## bare Cu(111), reaction [C4H10O3P]* + MoCl5 → Cl* + [C4H10O3P]MoCl4* at a full inhibitor layer of butylphosphonic acid (bound by BuPO3H2 → PC4H10O3* + ½ H2; 5.4 per nm²), less one molecule per cell,, 1.48 nm² cell, gas at 10 Pa
transition-state theory on rev-vdW-DF2//r2SCAN+rVV10 results
remark: not checked against measurements; each molecule is taken to wait as the bound ion; from a constrained structure, not a true saddle; the adsorbed precursor is ionized, so this holds only at about one per cell; the reference layer relaxed to a lower form; the top may be a constrained point on the way into the layer; with estimated vibrations
base-10 logarithm of the unimolecular rate constant from the adsorbed state in s⁻¹ at 400 °C: 2.6

## gaseous GeMeCl, name: chloro(methyl)germanium
ωB97X-D3(BJ) results
q_Hirshfeld(Ge): 0.32 e
q_Hirshfeld(CH₃): -0.11 e
q_Hirshfeld(Cl): -0.21 e

## cubic Rh in Fm-3m, No. 225, freestanding (110) thin film (t = 0.67 nm), 5 atomic layers, with 9.8 Cl atoms/nm² adsorbed in an ordered layer on the top face
DFT-r2SCAN results
remark: magnetic here, unlike the bulk, perhaps spuriously; functionals differ widely on its moments
density of states at the Fermi energy per conductor atom: 1.40 states/(eV atom)

## Si-I, substitutional S adjacent to substitutional S (S_Si–S_Si), charge 0, atom: Si with 1 S at 2.30 Å and 3 Si at 2.33 to 2.35 Å, 2.3 Å from the defect
PBEsol ΔSCF on r2SCAN geometries results
remark: such values missed their lab check; one k-point can split like atoms by about 0.3 eV; the frozen core may make Si's shifts 10 to 20% too large; less sure, as charge may have moved towards the hole
Si 2p binding energy shift with respect to the pristine bulk: 0.37 eV

## rock salt Al0.83Sc0.17N with O on 6.25% of the anion sites and compensating vacancies on 2.08% of the cation sites, stress-free, one quasi-random Al39Sc8N45O3 cell
DFT (LDA) results
remark: not checked against measurements
a: 4.094 Å

## InP (F-43m) with Si replacing 1.56% of the P atoms (3.1×10²⁰ cm⁻³), periodic array of neutral dopants, at the undoped r2SCAN+rVV10 lattice, no spin-orbit coupling
TASK on r2SCAN geometries results
remark: not checked against measurements
E_VBM − EF: 0.105 eV
conduction band minimum relative to the Fermi level: 1.844 eV

## reaction CH3NCH* → CH3N* + CH* on Mo/Si-terminated tetragonal MoSi2(110)
optB88-vdW//rev-vdW-DF2 results
remark: not checked against measurements
ΔrE for separately adsorbed species: -0.98 eV

## orthorhombic Si2N2O in Cmc21, No. 36, substitutional Sb on the Si site (Sb_Si), charge 0, spin 1/2, about C1 symmetry, nucleus: N with 2 Si at 1.71 to 1.72 Å and 1 Sb at 2.02 Å, 2.02 Å from the atom with the most spin
DFT-HSE06 results
¹⁴N isotropic hyperfine coupling constant: 7.31 MHz
nitrogen-14 anisotropic hyperfine parameter (A∥ − a)/2: 1.04 MHz
CQ(¹⁴N): -2.85 MHz
asymmetry parameter η: 0.52
integrated spin magnetization in the atom's Voronoi volume: 0.017 electrons
integrated s spin density inside the atomic PAW sphere: 0.002 electrons

## Ge cluster model Ge(GeH3)2F-GeH3 undergoing Ge-Ge oxidation by HO2⁻ in water, 3 further explicit waters, etchant at 1 mol/L, multistep oxidation
PBE0-D3(BJ)/SMD//B3LYP-D4 results
remark: this method missed its lab check; the change with temperature is unreliable; ωB97M-V's barriers for Ge and SiGe are far above those from measured etch rates
per-bond log10 TST rate (rate in s⁻¹) for 1 M etchant at T = 80 °C: 1.9

## amorphous Ga-Zn oxide (Ga:Zn = 1:5), metal with a share of the trapped electrons at interstitial H (charge -1; with two electrons trapped on metals)
HSE06 ΔSCF on r2SCAN geometries results
remark: not checked against measurements; a learned potential made the glass; without the cell's charged background, about 0.2 eV higher per unit of positive charge; some sites may ionize in a larger cell; most sites include a lasting rearrangement of the glass; most sites are probably less stable than at charge +1
mean shift in Zn 2p core-electron binding energy (ΔCEBE) across 12 sites where the atom is zinc, measured from that element's average in the defect-free film: -0.26 eV
lower end of the range of Zn 2p binding-energy shifts ΔEb at 12 Zn sites (zero at the Zn mean of the film without defects): -1.08 eV
XPS binding-energy shift of Zn 2p from the zinc average in the defect-free film (highest value among 12 sites where the probed atom is Zn): 0.15 eV
Zn 2p ⟨ΔEb⟩ over the 3 sites with bonds to 2 O (zero at the mean Zn binding energy of the film without defects): 0.13 eV
Zn 2p ⟨ΔEb⟩ over the 9 sites with bonds to 3 O (zero at the mean Zn binding energy of the film without defects): -0.39 eV

## polar orthorhombic (Pca21) ZrO2 with Y on 6.25% of the cation sites and compensating vacancies on 1.56% of the O sites, with the dopants filling adjacent cation planes in turn, normal to the polar phase's c axis, stress-free, Zr30Y2O63 cell, uniform polarization reversal through the tetragonal structure
DFT-r2SCAN results
remark: the same calculation in r2SCAN+rVV10 missed its lab check; real films switch at far lower fields
Ec (intrinsic, max. path slope, forward): 5.1 MV/cm
ideal coercive field from the steepest point of the switching energy profile, backward: 5.1 MV/cm

## single F-for-O substitution in an amorphous oxide with cation composition In:Ga:Zn = 2:1:2, at an O site originally bonded to Ga at 1.90 Å, In at 2.04 Å, In at 2.11 Å
HSE06 (relaxed in HSE06) results
remark: a learned potential made the glass; not checked against measurements; one site in one model
ΔE_rxn of O vacancy filling (½F2 reference, charge 0 → +1, EF = EC, negative when favored): -3.98 eV
ΔE_rxn of O vacancy filling (½F2 reference, charge +2 → +1, EF = EC, negative when favored): -3.71 eV

## S–Sn pair (neutral atoms, isolated), lowest electronic state found, classical scattering by the repulsive part of the potential, by centre-of-mass energy
scalar-relativistic ωB97M-V results
remark: not checked against measurements
transport cross-section σtr at E = 100 eV: 4.14 Å²
transport cross-section σtr at E = 300 eV: 2.49 Å²
transport cross-section σtr at E = 1000 eV: 1.31 Å²
transport cross-section σtr at E = 3000 eV: 0.631 Å²

## the aqueous cleavage of the Si-O bond of Si(OSiH3)F2-OSiH3 (a cluster model of SiO2) by water (helped by NH4⁺), 3 further explicit waters, etchant at 1 mol/L, associative path
ωB97M-V/C-PCM//B3LYP-D4 results
remark: this method missed its lab check
ΔG for forming the fourth intermediate, an adduct, from the isolated reactants at 25 °C: 58.0 kJ mol⁻¹
G(TS4) − G(separated reactants) for Si-O cleavage at 25 °C: 58.9 kJ mol⁻¹
Gibbs energy ΔG of the post-reactive complex relative to the reactants at infinite separation (25 °C): 42.5 kJ mol⁻¹

## phenol adsorbed on a free monolayer of MoS2, coverage 0.72 per nm², intact
r2SCAN+rVV10 results
closest-contact distance between adsorbate C and surface S atoms not bonded to each other: 3.42 Å

## aqueous reaction between HF and the [B(OH)4]⁻ anion yielding H2O and [BF(OH)3]⁻, undissociated molecules at 1 mol/L in pure water, no explicit solvent
PBE0-D3(BJ)/SMD//B3LYP-D4 results
remark: ωB97M-V favors borates' fluorination far too much, to judge by measurements; the continuum hydrates HF too weakly
ΔG_rxn at 25 °C: -55.5 kJ mol⁻¹

## non-crystalline InGaZnO4, O atom (bonded to 2 Ga and 2 Zn; to 1 In, 1 Ga and 1 Zn without the defect; 3.38 Å from the defect) at interstitial H (charge -1; as a hydroxyl; nearest metals Zn at 2.4 Å, Zn at 2.4 Å, Zn at 2.5 Å, In at 2.7 Å and Ga at 2.8 Å)
HSE06 on r2SCAN geometries results
remark: such values missed their lab check; a learned potential made the glass; metals trap two of the electrons, and in HSE06 such forms are almost never as stable as charge +1; includes a lasting rearrangement of the glass
¹⁷O C_Q: -4.40 MHz

## gas-phase dissociative electron attachment e⁻ + Ru(allyl)2(CO)2 → Ru(allyl)2(CO)⁻ + CO
ωB97M-V//ωB97X-D3(BJ) results
remark: not checked against measurements
Eth (thermochemical, 0 K): 0.72 eV

## 4H-SiC in P63mc, interstitial C next to interstitial H, 4H polytype, charge -1, on the C site with 4 Si at 1.88 to 1.90 Å, atom: C with 1 C at 1.47 Å and 3 Si at 1.76 to 1.94 Å, bonded to the defect's own C
r2SCAN ΔSCF results
remark: such values missed their lab check
C 1s core-level shift relative to the same site in the perfect crystal: -1.48 eV
C 1s core-level binding energy shift relative to the average over C sites in the perfect crystal: -1.50 eV
initial-state C 1s binding-energy shift with respect to the corresponding site in the pristine crystal: -1.40 eV
final-state contribution to the C 1s core-level shift relative to the same site in the perfect crystal: -0.08 eV

## alpha-quartz SiO2, oxygen divacancy (V_O–V_O), charge +2
DFT-r2SCAN results
remark: such values missed their lab check; an unsure alignment; the frozen core may make Si's shifts 10 to 20% too large
initial-state Si 2p core-level binding energy shift relative to the pristine crystal for an atom 2.5 Å from the defect center: 2.34 eV
initial-state Si 2p core-level binding energy shift relative to the pristine crystal for an atom 2.9 Å from the defect center: 2.48 eV
initial-state Si 2p core-level binding-energy shift relative to the perfect crystal (single atom 3.7 Å from the defect center, lower value of the 2 inequivalent sites at that distance): 1.33 eV
Si 2p BE(defective) − BE(pristine), initial state only, single atom, higher-valued of 2 kinds of site at 3.7 Å from the defect centre: 1.50 eV
initial-state Si 2p core-level binding energy shift relative to the pristine crystal for an atom 4.8 Å from the defect center: 1.82 eV
initial-state Si 2p core-level binding energy shift relative to the pristine crystal for an atom 5.3 Å from the defect center: 2.16 eV

## Mo(110) (clean surface), O atom (bonded to C, and to 2 Mo of the surface) of intact adsorbed CF3COOH, coverage 0.89 per nm²
r2SCAN on r2SCAN+rVV10 geometries results
ground-state Bader charge of O: -1.16 e
final-state Bader charge of O, including the core-hole charge: -0.75 e
ΔN_Bader of the adsorbate (core-hole state minus ground state, overestimates charge transfer): 0.57

## the reaction CH4* → CH3* + H* on Si-terminated TiSi(210) (axes b < c < a)
harmonic transition-state theory on RPBE//rev-vdW-DF2 results
log10 of the reverse reaction rate per site in s⁻¹ at unit coverages and 300 °C: 9.3
log10 of the reactive sticking probability at 300 °C: -13.6

## the reaction AlH* → Al* + H* on Al-terminated Al3Ta(110)
harmonic transition-state theory on r2SCAN+rVV10//rev-vdW-DF2 results
remark: the same calculation in rev-vdW-DF2 missed its lab check on barriers
log10 of the forward rate constant in s⁻¹ at 200 °C: 12.5
log10 of the forward rate constant in s⁻¹ at 300 °C: 12.7
log10 of the forward rate constant in s⁻¹ at 400 °C: 12.7
log10 of the reverse reaction rate per site in s⁻¹ at unit coverages and 300 °C: 11.2

## α-Al2O3 in R-3c, C on Al's site next to a vacancy of O, charge 0, spin 1/2, about C1 symmetry, nucleus: O with 1 C at 1.47 Å and 3 Al at 1.90 to 2.21 Å, 1.47 Å from the atom with the most spin
r2SCAN on HSE06 geometries results
remark: this charge is never the stable one; in a test radical the isotropic part was over 25% off the all-electron value
isotropic hyperfine parameter a for ¹⁷O: -18.0 MHz
axial component of the ¹⁷O hyperfine tensor, (A∥ − A_iso)/2: -8.65 MHz